Simulation summary

- Sr2U(SeH)Se4 in Cmc2_1, orthorhombic: r2SCAN+rVV10 dNN(H–Se) 1.48 Å, dNN(U–Se) 2.58 Å, dNN(Sr–Se) 3.09 Å
- PtAg2Zn3 in Cmmm, orthorhombic: r2SCAN meta-GGA ΔHf -0.2 eV atom⁻¹
- LiBa3US6 in R-3c: r2SCAN+rVV10 number of electrons in occupied 5p states per Ba atom 6.0, occupied Ba 5p band centre relative to the VBM -12.34 eV, number of electrons in occupied 6d states per U atom 2.9, number of electrons in occupied 5f states per U atom 2.9, occupied U 5f band centre relative to the VBM -0.96 eV, number of electrons in occupied 3p states per S atom 5.0
- PdHfF6 in P-31c, trigonal: r2SCAN meta-GGA shear modulus 21.5 GPa, Young's modulus of elasticity 53.1 GPa, transverse contraction ratio 0.23, ρ 5.74 g/cm3, bulk modulus B 31.1 GPa, universal anisotropy index A^U 1.9
- Rb2AuH in Cmcm, orthorhombic: r2SCAN+rVV10 ΔHf -0.2 eV atom⁻¹
- Rb2GdTbTe4 in P-3m1, trigonal: r2SCAN+rVV10 dNN(Tb–Te) 3.11 Å, dNN(Gd–Te) 3.12 Å, dNN(Rb–Te) 3.62 Å
- NiGeF6 in R-3, rhombohedral: r2SCAN+U electric field gradient Vzz at Ni -0.21 ×10²¹ V/m², Ni quadrupolar asymmetry parameter ηQ 0.00, Ni quadrupolar coupling magnitude 0.839 MHz, highest nuclear quadrupole resonance frequency of nickel 0.420 MHz, electric field gradient Vzz at Ge -0.42 ×10²¹ V/m², Ge quadrupolar asymmetry parameter ηQ 0.00
- LiBaAuS2 in P2/c, monoclinic: r2SCAN+SOC r2SCAN band gap with spin-orbit coupling 1.95 eV
- ZrBr2Cl6 in C2/c, monoclinic: r2SCAN+rVV10 electron band mass 5.90 m_e
- UPd2Ga in Pnma: r2SCAN meta-GGA V/N 19 Å³ per atom
- Ru2AlSn in Fm-3m, cubic: r2SCAN meta-GGA free-carrier plasma energy without interband screening 5.94 eV, energy of the lowest-lying plasmon 1.49 eV, energy width of the transparent range above the plasmon 0.00 eV, solar absorptance of an opaque sample 47 %, luminous transmittance of a 10 nm thick film 32 %, average interband dielectric loss factor ε″ over the 800–2500 nm band 4.3
- Cu5V2O10 in P2_1/c, monoclinic: r2SCAN meta-GGA mean Bader atomic volume of copper 10.2 Å³, mean Bader atomic volume of vanadium 7.5 Å³, mean Bader atomic volume of oxygen 13.3 Å³
- MgCd(AsO4)F in C2/c, monoclinic: r2SCAN meta-GGA average partial charge on magnesium by Bader partitioning 1.78 e, average partial charge on cadmium by Bader partitioning 1.43 e, average partial charge on arsenic by Bader partitioning 2.82 e, average partial charge on oxygen by Bader partitioning -1.29 e, average partial charge on fluorine by Bader partitioning -0.86 e
- C8H6FKO3 in P21/c: r2SCAN+rVV10 electric field gradient Vzz at K 1.22 ×10²¹ V/m², K quadrupolar asymmetry parameter ηQ 0.49, K quadrupolar coupling magnitude 1.78 MHz, highest nuclear quadrupole resonance frequency of potassium 0.925 MHz, electric field gradient Vzz at F 27.7 ×10²¹ V/m², F quadrupolar asymmetry parameter ηQ 0.17
- Ba2TaVO6 in I4/mmm: r2SCAN+U number of electrons in occupied 2p states per O atom 5.1, occupied O 2p band centre relative to the VBM -3.47 eV
- RbKH2Cl4 in I422: HSE06 hybrid DFT computed energy band gap 6.8 eV
- Mg2TiIn4 in I4/mmm, tetragonal: r2SCAN meta-GGA imaginary dielectric function ε2 (interband only) at 3 eV 18, imaginary dielectric function ε2 (interband only) at 5 eV 5.3
- Cs3Np3SnSe8 in R-3m, rhombohedral: r2SCAN+rVV10 absolute local spin moment on Np including SOC 3.35 μB, total spin moment M_spin with spin–orbit coupling (SOC) 10.27 μB per formula unit
- Sr4Zn3Si5 in P-6m2, hexagonal: r2SCAN meta-GGA (remark: metallic, and in good metals electrons carry most of the heat) B/G 1.41, compressional wave velocity 5.12 km/s, transverse speed of sound 3.09 km/s, average elastic wave velocity vm 3.41 km/s, θD 354 K, theoretical minimum κL 0.76 W/mK
- YbGe(PO4)2 in C2/c, monoclinic: HSE06 hybrid DFT computed minimum direct band gap 1.83 eV, computed SOC-corrected band gap 1.21 eV, computed direct gap Eg,dir with spin-orbit coupling included 1.21 eV
- Zr2Rh3Si4 in Cmce, orthorhombic: r2SCAN meta-GGA imaginary dielectric function ε2 (interband only) at 0.5 eV 51, imaginary dielectric function ε2 (interband only) at 0.75 eV 35, imaginary dielectric function ε2 (interband only) at 1 eV 31, imaginary dielectric function ε2 (interband only) at 1.25 eV 28, imaginary dielectric function ε2 (interband only) at 1.5 eV 25, imaginary dielectric function ε2 (interband only) at 2 eV 19
- ScGaO3 in P63/mmc: r2SCAN meta-GGA electron DOS effective mass 0.40 m_e, effective density of states in the conduction band at 300 K 6.3e+18 per cm³, energy separation to the next conduction band 0.96 eV, valence-band hole effective mass 1.3 m_e, m*_DOS,h 1.9 m_e, 300 K effective density of valence-band states NV 6.5e+19 per cm³
- GaSb in P42/mnm: r2SCAN+SOC hole-band spin splitting 0.00 meV, VB spin-splitting coefficient α 0.00 eV Å, spin-splitting energy ΔE (CB) 0.00 meV, conduction-band spin-splitting coefficient α 0.00 eV Å
- CsSm(SeO3)2 in C2/c: r2SCAN meta-GGA dNN(Se–O) 1.69 Å, dNN(Sm–O) 2.40 Å, dNN(Cs–O) 2.94 Å